Computed values

DD-PBE0 run on alpha-SrGeP2O8, neutral V_P center, periodic cell with 48 atoms finished: theoretical energy separation between the highest filled and lowest empty states = 4.701 eV, net magnetic moment of the simulation cell (spin only) = 1 Bohr magnetons, largest on-site spin moment = 0.816 Bohr magnetons
vdW-DF3-opt1 run on Hg7ZnTe8 in No. 38 finished: theoretical energy separation between the highest filled and lowest empty states = 0.000 eV
rMS-RPBEl run on In2Al6AsSb7 in No. 156 finished: theoretical energy separation between the highest filled and lowest empty states = 0.135 eV
HSE06 run on NaCrSi2O6 in C2/c, neutral Na vacancy, 40-atom cell (remark: doubtful: the k-mesh, or the interpolation on it, may be too coarse) finished: theoretical energy separation between the highest filled and lowest empty states = 0.121 eV
MS1 run on Cu2HgSnS4 in No. 121 finished: theoretical energy separation between the highest filled and lowest empty states = 0.000 eV
r²SCAN run on WMo3S4Te4 in No. 187, neutral S_Te center (site 2 of 2), periodic cell with 48 atoms finished: theoretical energy separation between the highest filled and lowest empty states = 0.000 eV
PBEsol run on Ba2Sr7 in No. 162, neutral V_Sr center (next to 6 Ba and 6 Sr), periodic cell with 27 atoms (remark: doubtful: the moment doesn't fit the electron count, so bands are partly filled on this k-mesh) finished: theoretical energy separation between the highest filled and lowest empty states = 0.000 eV
HSE06 run on Ba3AlN3 in No. 176, neutral V_Ba center, periodic cell with 42 atoms finished: theoretical energy separation between the highest filled and lowest empty states = 0.117 eV, largest on-site spin moment = 0.640 Bohr magnetons
HSE06 run on Pb4Se3Te in No. 139, neutral V_Se center (site 2 of 2), periodic cell with 32 atoms finished: theoretical energy separation between the highest filled and lowest empty states = 0.000 eV
PBEsol run on Ge6SSe3Te2 in P1, neutral Ge-on-Se antisite (site 1 of 3), 36-atom cell finished: theoretical energy separation between the highest filled and lowest empty states = 0.000 eV
PBE0 run on laitakarite (Bi4Se3), Fe_Bi center (3-fold site), with 25% iron finished: theoretical energy separation between the highest filled and lowest empty states = 0.000 eV, net magnetic moment of the simulation cell (spin only) = 3 Bohr magnetons, largest on-site spin moment = 3.324 Bohr magnetons
r²SCAN+rVV10 run on Ba3Rh2BiO9 in No. 164, neutral V_Ba center (site 2 of 2), periodic cell with 30 atoms (remark: doubtful: the moment doesn't fit the electron count, so bands are partly filled on this k-mesh) finished: theoretical energy separation between the highest filled and lowest empty states = 0.000 eV
HSE06 run on In2Ga4PAs5 in No. 156, Pb_In center (next to 1 As and 3 P), 1-in-8 replacement finished: theoretical energy separation between the highest filled and lowest empty states = 0.000 eV
HSE06 run on Rb3NaRu2O8 in No. 164, neutral Na_i center, periodic cell with 28 atoms finished: theoretical energy separation between the highest filled and lowest empty states = 0.710 eV, net magnetic moment of the simulation cell (spin only) = 7 Bohr magnetons, largest on-site spin moment = 0.936 Bohr magnetons
r²SCAN run on OsClBr3 in No. 9, Nb_Os center, 1-in-6 replacement finished: theoretical energy separation between the highest filled and lowest empty states = 0.138 eV
LDA run on YSc4N5 in No. 166, O_N center (site 1 of 3), 1-in-15 replacement finished: theoretical energy separation between the highest filled and lowest empty states = 0.000 eV